Simulation summary

Task: estimate the r²SCAN result for Fe₆AlGe (312) in P4/mmm.
Answer: specific surface energy 2.16 J m⁻²

Task: estimate the the bands' velocities (r2SCAN, with PBEsol's spin-orbit correction) result for LuNb2B4 in Immm.
Answer: r2SCAN plasma energy including any spin-orbit correction 4.55 eV

Q: What does derived from AMSET without the carriers' screening of phonons (r2SCAN's bands fitted to HSE06's, with spin-orbit coupling), and from the phonons' Boltzmann equation (r2SCAN+rVV10) give for BaIn₄Se₇ in Pmn2₁?
A: The figure of merit zT at 900 K and optimal hole doping, with κl scaled from its 300 K value is 0.572.

Task: estimate the HSE06 result for Sn₃WO₆ in C2/c.
Answer: calculated min. direct gap 2.66 eV

Q: What does r2SCAN+U give for LiVOF3 in P21?
A: The elastic shear modulus is 31 GPa and the elastic modulus is 75 GPa.

Q: What does HSE06 give for Na₆CrF₁₂ in P-1?
A: The calculated energy gap is 0.88 eV.

Task: estimate the r²SCAN result for BaSn₃ (0001) in P6₃/mmc.
Answer: work function 3.51 eV

Task: estimate the r²SCAN result for BaHg in Pm-3m.
Answer: calculated density 7.77 g/cm3, signed distance to the hull of all other phases (positive above) -47 meV/atom, cohesion energy 1.84 eV/atom and electronic DOS g(EF) 0.69 per eV per atom

Task: estimate the r²SCAN result for ZnScGaO₄ in R3m.
Answer: total magnetic moment per atom 0.00 μB per atom

Q: What does Boltzmann equation in r2SCAN give for Mg3SeS2 in Cc?
A: The κL,max/κL,min at 300 K (r2SCAN, BTE) is 1.22, the r2SCAN BTE phonon thermal conductivity κph in the direction of poorest heat conduction at 300 K is 12.07 W m-1 K-1, the average frequency-normalised phonon broadening at 300 K at the r2SCAN level is 0.7 % and the mean κ_lat at T = 300 K obtained by solving the phonon Boltzmann equation with r2SCAN force constants is 13.41 W m-1 K-1.

Q: What does r2SCAN, from the Fermi surface give for Na3Ba2Si2 in Cmmm?
A: The mean plasma frequency is 3.30 eV.

Task: estimate the r2SCAN+U result for BaCrTeO₆ in C2.
Answer: B0 99 GPa